Computed values

Q: What does HSE give for an Au-for-Hf substitution in m-hafnium(IV) oxide (spin-1/2 center with charge +2 and roughly C1 symmetry)?
A: The net spin on all the Au atoms is 0.00 electrons, the net spin on all the Hf atoms is -0.03 electrons and the net spin on all the O atoms is 1.03 electrons.

Task: estimate the r2SCAN with HSE06 band edges result for a Cr-for-Ga substitution in wurtzite gallium mononitride [P6<sub>3</sub>mc] (at the chemical-potential limit giving the lowest formation energy, Δμ(Cr) = -0.72 eV, Δμ(Ga) = -0.27 eV (elemental references)) (remark: an unsure finite-size correction; not checked against measurements).
Answer: formation energy with Fermi level at valence band top (charge +3) -0.96 eV

Q: What does harmonic transition-state theory on optB88-vdW//rev-vdW-DF2 give for CH<sub>3</sub>C(C)CH<sub>2</sub>* → CH<sub>3</sub>C(C)CH* + H* on the Si-terminated TaSi<sub>2</sub>(10-12) surface (remark: the same calculation in rev-vdW-DF2 missed its lab check on barriers)?
A: The log10 of the backward rate constant in s⁻¹ (300 °C, per site at unit coverages) is 3.3.

Task: estimate the HSE06 on r2SCAN geometries result for a Ga atom (bonded to 4 O at 1.82 to 1.91 Å) in a-InGaZnO<sub>4</sub> (cooling rate 270 K/ps) (quenched sample no. 1, free of defects) (remark: such values missed their lab check; a learned potential made the glass).
Answer: quadrupole coupling C_Q of ⁷¹Ga 19.0 MHz

Q: What does harmonic transition-state theory on rev-vdW-DF2 give for the reaction Ru(tmm)(CO)3* → Ru(tmm)(CO)2* + CO* on Ru(10-11) (tmm: trimethylenemethane) (remark: this method missed its lab check on barriers; the saddle is mainly another motion than the bond's breaking)?
A: The log10 of the forward rate constant in s⁻¹ (200 °C) is 10.9, the log10 of the forward rate constant in s⁻¹ (300 °C) is 11.2, the log10 of the forward rate constant in s⁻¹ (400 °C) is 11.5, the log10 of the backward rate constant in s⁻¹ (300 °C, per site at unit coverages) is 2.7 and the log10 of the reaction probability per collision from the gas (300 °C) is 0.0.

Q: What does r2SCAN-D4//ωB97X-D3(BJ) give for the gas-phase dissociative ionization e⁻ + Ir(EtCp)2 → Ir(EtCp)⁺ + EtCp + 2 e⁻ (remark: not checked against measurements)?
A: The thermochemical threshold energy at 0 K is 10.79 eV.

Q: What does r²SCAN give for an O atom (bonded to 3 Ga at 1.84 to 1.99 Å) in amorphous-phase Ga<sub>2</sub>O<sub>3</sub> (quenched sample no. 4, free of defects) (remark: such values missed their lab check; a learned potential made the glass)?
A: The quadrupole coupling C_Q of ¹⁷O is 5.25 MHz and the field-gradient asymmetry η is 0.46.

Q: What does HSE06 on r2SCAN+rVV10 geometries give for halite-type AlN with yttrium replacing 41.7% of the host cations (fully relaxed, single Al<sub>28</sub>Y<sub>20</sub>N<sub>48</sub> SQS) (remark: not checked against measurements)?
A: The highest filled level relative to the wurtzite phase's (aligned at the anions) is 0.58 eV and the lowest empty level relative to the wurtzite phase's (aligned at the anions) is -0.45 eV.

Task: estimate the ωB97M-V//r2SCAN+rVV10 with a CCSD(T) cluster correction result for the etch step (*O)2SiF2 + HCl(g) → (*O)SiClF2 + *OH (HCl breaking the Si-O back bond) on amorphous SiO2 with 4.1 OH per nm² (at a site where one Si atom starts bonded to F at 1.58, F at 1.58, O at 1.59, O at 1.61 Å, 1.45 nm² cell) (remark: not checked against measurements; one patch of a glass that a learned potential made; one site of one small amorphous model; the reference surface relaxed to a lower form; the surface is metastable, as it has a lower form).
Answer: adsorption energy before reaction (negative if bound) -0.31 eV and reaction energy (from the separated reactants to the product) 0.33 eV

Task: estimate the ωB97M-V//ωB97X-D3(BJ) result for the removal of one neutral chlorine atom from a free, rearranged CoFCl<sub>2</sub>⁺ ion to leave CoFCl⁺ (remark: not checked against measurements).
Answer: dissociation energy at 0 K 2.02 eV

Task: estimate the transition-state theory on r2SCAN+rVV10 result for the reaction [C4H9S]* + Ru(tmm)(CO)3 → [C4H9S]Ru(tmm)(CO)2* + CO (Ru(tmm)(CO)3 = tricarbonyl(trimethylenemethane)ruthenium) at a full inhibitor layer of butanethiol (bound by BuSH → C4H9S* + ½ H2; 5.4 per nm²), less one molecule per cell, on Pt(111) (clean surface) (10 Pa gas pressure, 1.67 nm² cell) (remark: not checked against measurements; from a constrained structure, not a true saddle; the true top may be higher; with estimated vibrations).
Answer: log10 of the net rate per site in s⁻¹, ignoring competing reactions (150 °C) -27.2, log10 of the net rate per site in s⁻¹, ignoring competing reactions (250 °C) -22.4 and log10 of the net rate per site in s⁻¹, ignoring competing reactions (350 °C) -19.1

Q: What does rev-vdW-DF2 give for the reaction W((CH3)3CN)2(N(CH3)2)2* + O* → W(CH3C(CH2)(CH3)N)((CH3)3CN)(N(CH3)2)2* + OH* on W(110) (remark: this method missed its lab check)?
A: The activation barrier from the separately adsorbed reactants is 1.47 eV.

Task: estimate the vdW-DF2 result for atomic Br adsorbed on bare Mo(110) (coverage 0.89 per nm²) (remark: the same calculation in r2SCAN+rVV10 missed its lab check).
Answer: adsorption energy (negative if bound) -3.50 eV and adsorption energy (against half a free Br2 molecule) -2.45 eV

Q: What does HSE06 (partly with r2SCAN force constants) + T-matrix and Boltzmann transport give for interstitial Fe in c-diindium trioxide (charge state +3, 5 unpaired electrons, free-carrier scattering neglected) (remark: the same calculation in r2SCAN missed its lab check on dopants that give free carriers; the defect's scattering is probably a little low; leaves out scattering by the defect's spin or reorientation; rough, as it's largely extrapolated to long waves)?
A: The lattice thermal conductivity at 300 K (1e21 defects/cm³) is 3.08 W/(m K).

Task: estimate the rev-vdW-DF2 result for C<sub>2</sub>H<sub>5</sub>(ads) → CH<sub>3</sub>(ads) + CH<sub>2</sub>(ads) on Mo<sub>5</sub>Si<sub>3</sub>(110) with Si termination (remark: this method missed its lab check).
Answer: activation barrier from the adsorbed reactant 2.16 eV

Q: What does r2SCAN-D4//ωB97X-D3(BJ) give for the gas-phase ion-pair formation e⁻ + HfFCl3 → HfFCl2⁺ + Cl⁻ + e⁻ (remark: not checked against measurements)?
A: The thermochemical threshold energy at 0 K is 9.56 eV.